First-principles data

Q: What does B3LYP-D4/C-PCM give for the first transition state in the aqueous cleavage of the Ge-Ge bond of Ge(GeH3)(OH)2-GeH3 (a cluster model of germanium) by water (helped by H3PO4) (3 further explicit waters, etchant at 1 mol/L, direct path with no adduct; at this point: Ge-O forms, Ge-Ge breaks and H transfer)?
A: The length of the Ge–Ge bond to the leaving group is 3.361 Å, the imaginary-mode frequency ν_i (magnitude) is 80 1/cm, the internuclear distance of the nascent Ge–O bond is 1.836 Å and the attack angle relative to the bond to the leaving group is 168 deg.

Q: What does r2SCAN+rVV10 give for Ce-doped antipolar orthorhombic Pbca ZrO₂ with 6.25% of the cation sites occupied by Ce (+1% biaxial strain relative to the polar phase's (001) plane, lowest-energy orientation for this phase, one Zr₃₀Ce₂O₆₄ SQS cell)?
A: The volume per cation is 34.46 Å^3 and the average in-plane stress (positive = tensile, negative = compressive) is 3.5 GPa.

Task: estimate the HSE06-D3(BJ)//r2SCAN+rVV10 result for the reaction Cl* + H* → HCl(g) (recombinative desorption; both atoms leave one Ge atom) with both atoms from the first of two neighbouring top atoms that aren't dimerised (GeH-Cl and GeH-H) on otherwise H-covered germanium(001)-2×1, strained by −1.5% in-plane (2.48 nm² simulation cell) (remark: r2SCAN+rVV10 missed its lab check on barriers).
Answer: barrier height 1.98 eV and E_b,rev referenced to the adsorbed products 0.74 eV

Task: estimate the HSE06 hybrid DFT result for antisite N on the Si sublattice (N_Si) in beta-silicon nitride (charge -2, spin 1/2, about C1 symmetry, nucleus: N with 2 Si at 1.61 to 1.62 Å, 2.58 Å from the atom with the most spin).
Answer: p-projected spin magnetization within the atom's PAW sphere 0.017 electrons

Q: What does PBE0-D3(BJ)//ωB97X-D3(BJ) give for gaseous InMe2Ph (name: dimethyl(phenyl)indium) (remark: not checked against measurements)?
A: The vertical ionization energy is 8.59 eV, the AIE is 7.89 eV, the EA_adiab is 0.47 eV and the anion vertical detachment energy is 1.21 eV.

Q: What does harmonic free energies on optB88-vdW//rev-vdW-DF2 give for surface-bound PF₃ on the (0001) facet of ruthenium (periodic surface cell of 1.02 square nanometres) (remark: rough, and ignores reactions)?
A: The equilibrium adlayer density at 200 °C in 10 Pa PF₃ is 3.9 per nm², the equilibrium adlayer density at 300 °C in 10 Pa PF₃ is 3.9 per nm² and the equilibrium adlayer density at 400 °C in 10 Pa PF₃ is 3.9 per nm².

Task: estimate the GGA-PBEsol result for a rutile-type TiO₂–SnO₂ superlattice with (100) interfaces (3 and 1 cation planes in turn, stress-free, space group P2, the ideal rutile cell's axes, single domain at 0 K and fixed strain) (remark: the same calculation in r2SCAN+rVV10 missed its lab check; functionals disagree on whether it's polar; the cell is polar, so this may be a frozen ferroelectric's response; undoped rutile TiO2 comes out much too soft).
Answer: mean zero-frequency dielectric permittivity ε(0) 75.9, zero-frequency relative permittivity along the layer normal 40.1, static relative permittivity along the a axis 40.1, total (electronic + ionic) dielectric constant along b 59.9 and total (ionic + electronic) dielectric constant in the c direction 128

Task: estimate the r2SCAN + T-matrix and Boltzmann transport result for Mo on C's site in C (Fd-3m) (neutral, 2 unpaired electrons, 1e20 defects/cm³) (remark: this method missed its lab check; leaves out scattering by the defect's spin or reorientation).
Answer: average phonon-defect scattering rate at 4 THz 12 ns⁻¹, average phonon-defect scattering rate at 6 THz 780 ns⁻¹, average phonon-defect scattering rate at 8 THz 56 ns⁻¹, average phonon-defect scattering rate at 12 THz 68 ns⁻¹, average phonon-defect scattering rate at 16 THz 150 ns⁻¹ and average phonon-defect scattering rate at 24 THz 120 ns⁻¹

Q: What does LAK on r2SCAN geometries give for an O atom (neighbours Ga at 1.86 Å (which has 4 O), Ga at 1.93 Å (4 O), Zn at 2.11 Å (4 O); 2.71 Å from the defect) at an O vacancy (charge +1; the missing O was bonded to 3 Ga; nearest metals Ga at 1.9 Å, Ga at 2.1 Å, Ga at 2.2 Å, Zn at 2.9 Å and Ga at 3.0 Å) in amorphous Ga-Zn-O with Ga:Zn = 5:1 (remark: not checked against measurements; a learned potential made the glass; it may ionize in a larger cell; this form is never the stable one in HSE06)?
A: The one-third of the trace of the ¹⁷O hyperfine tensor is -139 MHz, the principal value of A(¹⁷O) with the smallest magnitude is -130 MHz, the intermediate-magnitude principal component of the oxygen-17 hyperfine interaction is -130 MHz and the principal value of A(¹⁷O) with the largest magnitude is -156 MHz.

Task: estimate the optB86b-vdW result for a 3-layer stack of InSe in AbbA CaaC AccA stacking (sites lettered from the bottom, anions in capitals) (remark: not checked against measurements).
Answer: in-plane lattice parameter a constrained to the monolayer value 4.022 Å, binding energy per pair of adjacent layers 18.67 meV/Å², potential step (top vacuum minus bottom vacuum) 6.9 mV and vertical electric polarisation P_2D (upwards taken as positive) 0.061 pC/m

Task: estimate the scalar-relativistic LDA result for the chlorine–barium neutral-atom pair in isolation (lowest-energy electronic solution found, vs. two non-interacting atoms) (remark: not checked against measurements).
Answer: potential energy of interaction with the atoms 2 Å apart -1.218 eV and potential energy of interaction with the atoms 2.2 Å apart -3.826 eV

Q: What does RPBE//rev-vdW-DF2 give for decomposition of adsorbed CH₂CCH to adsorbed CH₂C and adsorbed CH on Al-terminated θ-CuAl₂(001)?
A: The energy barrier for the surface reaction from the adsorbed initial state is 1.73 eV.

Q: What does LC-ωPBE-D3(BJ)/SMD//B3LYP-D4 with no outer waters and a literature proton hydration energy give for the aqueous half-reaction [Ru(OH)3(H2O)3]⁺ + e⁻ ⇌ [Ru(OH)3(H2O)3] (remark: the same calculation in ωB97M-V/SMD missed its lab check; the method's mean absolute error on like measurements is 0.44 V)?
A: The standard reduction potential vs. SHE is 0.50 V.

Task: estimate the r2SCAN meta-GGA result for Li in solid solution in TiN (titanium nitride) (#225) (chemical potentials bounded by the elemental phases or spontaneous vacancy formation, competing compounds not considered) (remark: not checked against measurements).
Answer: equilibrium E_a for interstitial diffusion from the ground-state site, Ti-rich 5.44 eV and equilibrium E_a for interstitial diffusion from the ground-state site, N-rich 7.65 eV

Q: What does DD-PBE0 give for Cl interstitial defect in amorphous InGaZnO₄, cooling rate = 270 K/ps (site where it sits as a chloride ion in charge state -1, Cl bonded to Zn at 2.36 Å and In at 2.70 Å, E_F at the CBM, relative to ½Cl₂) (remark: a learned potential made the glass; not checked against measurements; one site in one model; includes a lasting rearrangement of the glass)?
A: The formation energy in charge state -1 is -1.22 eV.

Q: What does HSE06 hybrid DFT give for α-yttrium dicarbide (r2SCAN-relaxed structure)?
A: The average carrier speed at the Fermi level is 11.7 ×10⁵ m/s.